First-principles data

DD-r²SCAN run on wurtzite AlN (P63mc), B on Al's site next to a vacancy of N, net spin 1 μB at charge -2 and 0 μB at charge -3, in a metastable form at charge -2 (remark: it has rearranged away from the named sites; one charge is never the lowest (negative U); the same atoms are lower as another defect; such values missed their lab check) finished: relaxation energy (charge -2, from the geometry of charge -3) = 0.96 eV, Huang Rhys factor (charge -2, from the geometry of charge -3) = 20, effective phonon energy (charge -2, along the -2/-3 configuration coordinate) = 42 meV, relaxation energy (charge -3, from the geometry of charge -2) = 0.97 eV, Huang Rhys factor (charge -3, from the geometry of charge -2) = 19, effective phonon energy (charge -3, along the -2/-3 configuration coordinate) = 45 meV
r²SCAN run on ZB gallium monoarsenide, Ni_i, in the lowest form on its migration path (remark: this method missed its lab check) finished: lowest principal value of the elastic dipole (positive if it expands the crystal) (charge 0) = 2.3 eV, middle principal value of the elastic dipole (positive if it expands the crystal) (charge 0) = 2.3 eV, highest principal value of the elastic dipole (positive if it expands the crystal) (charge 0) = 5.3 eV
HISS run on monoclinic ZrO2 (P21/c), Cu on Zr's site, net spin 0 μB at charge -1 and 1 μB at charge -2 (remark: the spin is unsure; such values missed their lab check) finished: vertical emission energy if radiative (electron capture at charge -1) = 3.15 eV, vertical photoionization energy (electron release from charge -2) = 5.73 eV
r²SCAN+rVV10 run on otherwise H-terminated Si(001)-(2×1), reaction SbCl3(g) → SbCl2* + Cl* (dissociative adsorption) at neighbouring atoms of two dimers in one row (bare Si and bare Si), 2.36 nm² cell finished: zero-point correction to the reaction energy (from the separated reactants to the product) = 0.04 eV
binary-encounter-Bethe (BEB) theory on G0W0 levels//ωB97X-D3(BJ) run on gaseous CuF(vtms), name: fluoro(vinyltrimethylsilane)copper (remark: not checked against measurements) finished: total electron-impact ionization cross section at 70 eV = 21.1 Å², total electron-impact ionization cross section at 100 eV = 21.3 Å², total electron-impact ionization cross section at 200 eV = 18.1 Å², total electron-impact ionization cross section at 500 eV = 11.4 Å², total electron-impact ionization cross section at 1000 eV = 7.19 Å²
HSE run on wurtzite zinc monoxide, V_Zn–Cu_Zn, net spin 3 μB at charge 0 and 2 μB at charge -1 (remark: a lower electronic state was found; such values missed their lab check) finished: emission width at 0 K (electron capture at charge 0) = 0.43 eV
r²SCAN+rVV10 with HSE06 band edges run on stibnite (antimony(III) sulfide), As_i, in the growth that favours it most, with chemical potentials relative to the elements of 0 eV for As (remark: a lower state may be missing; not checked against measurements) finished: formation energy with Fermi level at valence band top (charge -2) = 4.42 eV, formation energy with Fermi level at valence band top (charge -3) = 5.54 eV, formation energy with Fermi level in mid gap = 1.38 eV
r²SCAN molecular dynamics run on OH-terminated α-Al2O3(0001) with 15.3 bridging OH per nm², one impact of a neutral 50 eV Ar atom, incident along the normal, on a line that passes 1.44 Å from H 0.8 Å above the top and 0.95 Å from O at the top, slab at 0 K (remark: one trajectory, not a mean) finished: greatest depth of the Ar (below the host's highest atom, negative above it) = 1.66 Å, closest approach of the projectile to any Al atom = 1.71 Å, closest approach of the projectile to any H atom = 1.52 Å, closest approach of the projectile to any O atom = 1.57 Å
GGA-PBEsol run on clean Ru(0001), band of the Ru-O stretch of O bonded to C and Ru (one mode per cell) at the reacting site after the step CoCp(CO)2 → Co(C5H5)(CO)* + CO*, 1.0 nm² cell (remark: such values missed their lab check in r2SCAN+rVV10; the product may have lower forms) finished: harmonic wavenumber = 338 cm-1
r²SCAN on HSE06 geometries run on HfO2 (Pca21), N on O's site next to Zr on Hf's site, charge 0, spin 1/2, on the O site with 3 Hf at a mean 2.10 Å, about C1 symmetry, nucleus: Hf with 6 O at 2.04 to 2.26 Å and 1 N at 2.18 Å, 2.18 Å from the atom with the most spin (remark: the electron may be partly the host's own; the isotropic part lacks core polarization) finished: isotropic ¹⁷⁷Hf hyperfine coupling a = -23.0 MHz, axial ¹⁷⁷Hf hyperfine coupling b (A∥ = a + 2b) = -0.48 MHz
B3LYP-D4/C-PCM run on first transition state in the aqueous cleavage of the Si-Cl bond of Si(SiH3)3-Cl (a cluster model of silicon after a halogen's etch) by HF, 2 further explicit waters, etchant at 1 mol/L, associative path; at this point: Si-F forms and H transfer finished: Si-Cl distance (bond to the leaving group) = 2.263 Å, magnitude of the imaginary frequency = 213 cm-1, Si-F distance (forming bond) = 2.255 Å, angle between the forming bond and the bond to the leaving group = 179 degrees
harmonic transition-state theory on rev-vdW-DF2 run on reaction Cu(CF3C(O)CC(CF3)O)(cod)* → Cu(cod)* + CF3C(O)CC(CF3)O* on Cu(111), cod: 1,5-cyclooctadiene (remark: this method missed its lab check on barriers; a lower minimum than the products' lies just after the saddle; no saddle, as the path falls straight to the products) finished: log10 of the backward rate constant in s⁻¹ (300 °C, per site at unit coverages) = 11.9
r²SCAN+rVV10 run on 4 layers of GaS stacked AbbA BccB CbbC BaaB (anion sites in capitals), sites lettered from the bottom, anions in capitals (remark: not checked against measurements) finished: share of the conduction band minimum on layer 1 from the bottom = 10 %, share of the conduction band minimum on layer 2 from the bottom = 42 %, share of the conduction band minimum on layer 3 from the bottom = 39 %, share of the conduction band minimum on layer 4 from the bottom = 9 %
PBEsol on HSE06 geometries run on 4H-carborundum (#186), Pt_Si, 4H polytype, charge -1, spin 3/2, on the hexagonal site of Si, about C3v symmetry, nucleus: C with 4 Si at 1.87 to 1.90 Å, 4.8 Å from the atom with the most spin, mean of 3 alike finished: isotropic ¹³C hyperfine coupling a = 3.97 MHz, axial ¹³C hyperfine coupling b (A∥ = a + 2b) = 0.64 MHz, net spin on the atom (in its Voronoi cell) = 0.018 electrons
HSE06 on r²SCAN geometries run on amorphous InGaZnO_x (In/Ga/Zn molar ratio 4/1/1), In atom (neighbours O at 2.12, 2.14, 2.18, 2.21 and 2.25 Å; nearest metal In at 3.27 Å; 4.9 Å from the defect) at an O vacancy (charge +1; the missing O was bonded to 2 In, 1 Ga and 1 Zn; nearest metals Zn at 1.9 Å, Ga at 2.0 Å, In at 2.5 Å, In at 2.7 Å and Ga at 3.2 Å) (remark: not checked against measurements; a learned potential made the glass; the structure isn't a minimum in HSE06; this method's Ga and In couplings were 30 to 70% too small in two measured radicals; the isotropic part lacks core polarization; this form is never the stable one in HSE06) finished: isotropic ¹¹⁵In hyperfine coupling = 33.5 MHz, principal ¹¹⁵In hyperfine value (smallest in size) = 31.2 MHz, principal ¹¹⁵In hyperfine value (middle in size) = 31.6 MHz, principal ¹¹⁵In hyperfine value (largest in size) = 37.5 MHz
HISS run on β-trisilicon tetranitride, O_N–B_Si, on the N site with 3 Si neighbours at a mean 1.74 Å, net spin 1 μB at charge -1 and 0 μB at charge -2, in a metastable form at charge -2 (remark: one charge is never the lowest (negative U); the pair isn't bound at some charges; such barriers missed their lab check, and real ones can be far lower) finished: classical capture barrier from the configuration-coordinate curves (electron capture at charge -1) = 0.13 eV, Marcus capture barrier (electron capture at charge -1) = 0.14 eV
r²SCAN on HSE06 geometries run on wurtzite gallium mononitride (#186), F_i–Al_Ga, charge 0, spin 1/2, about Cs symmetry, nucleus: N with 3 Ga at 1.88 to 1.94 Å and 1 F at 2.10 Å, with the most spin (remark: this charge is never the stable one) finished: quadrupole coupling eQVzz/h of ¹⁴N = 3.68 MHz, net spin on the atom (in its Voronoi cell) = 0.780 electrons
harmonic transition-state theory on r²SCAN+rVV10//rev-vdW-DF2 run on conversion of the ring species cyclo[C(CH2CH3)(O)CHCHCHCH]* to cyclo[C(CH2CH3)(O)CHCCHCH]* with release of H* onto Ir(100) (remark: the same calculation in rev-vdW-DF2 missed its lab check on barriers) finished: log10 of the forward rate constant in s⁻¹ (200 °C) = 5.6, log10 of the forward rate constant in s⁻¹ (300 °C) = 6.9, log10 of the forward rate constant in s⁻¹ (400 °C) = 7.9, log10 of the backward rate constant in s⁻¹ (300 °C, per site at unit coverages) = 7.5
RPBE on r²SCAN geometries run on RhAl (rhodium aluminide) (#221), scandium diffusing by the vacancy mechanism, on Al's site, paired with a vacancy of Al, rich limits set by the pure elements or spontaneous vacancies, ignoring other compounds (remark: the same calculation in r2SCAN missed its lab check; diffusion in real samples may be far faster) finished: activation energy of diffusion with equilibrium vacancies (Rh-rich) = 2.00 eV, activation energy of diffusion with equilibrium vacancies (Al-rich) = 3.59 eV
r²SCAN run on 2H-molybdenum(IV) sulfide (#194), W_Mo–N_S, 2H polytype, at the measured lattice, charge -1, Cs symmetry, local vibrational mode: the 3rd highest of 4 finished: harmonic wavenumber = 548 cm-1, harmonic wavenumber (¹⁵N in place of ¹⁴N at the defect's N) = 531 cm-1
r²SCAN run on wurtzite GaN alloyed with Zn and Si at 8.33% and 8.33% of the cation sites, respectively, (0001) film at 0% biaxial strain, one quasi-random Ga40Zn4Si4N48 cell, uniform polarization reversal through the layered hexagonal structure (remark: not checked against measurements) finished: switching barrier = 548.3 meV per formula unit, energy of the reversed state relative to the start, with the dopants left in place = 0.7 meV per formula unit, spontaneous polarization (half the charge switched along c) = 135.0 μC/cm²
ωB97M-V/SMD//B3LYP-D4 run on the second transition state in the aqueous cleavage of the Si-F bond of Si(OH)3-F by water, 6 further explicit waters, in pure water, associative path; at this point: H transfer finished: Si-F Wiberg bond order (bond to the leaving group) = 0.49, intrinsic atomic orbital charge on the central Si = 1.93 e, intrinsic atomic orbital charge on the leaving F = -0.66 e
HSE06 ΔSCF run on amorphous SiO2/amorphous InGaZnO4 heterostructure, O atom (bonded to 1 Si at 1.69 Å, 1 Ga at 1.87 Å and 1 In at 2.33 Å; 3.0 Å from the defect's centre; 0.1 Å into the amorphous InGaZnO4 from the interface) at an O vacancy with added S (charge 0; 1.5 Å into the amorphous InGaZnO4 from the interface) in a stack (remark: atoms' shifts narrowly missed their lab check; one small model of the interface) finished: core-level O 1s binding-energy shift (relative to the mean line inside the amorphous InGaZnO4 without the defect) = 1.18 eV
HSE06-D3(BJ)//r²SCAN+rVV10 run on clean MgO(100) slab, ligand transfer O* + SiF4 → O-SiF3* + F*, which hands F to a top Mg atom (originally bonded to 5 O), 1.41 nm² cell (remark: not checked against measurements; includes a rearrangement of the surface) finished: reaction energy (from the separated reactants to the product) = 0.04 eV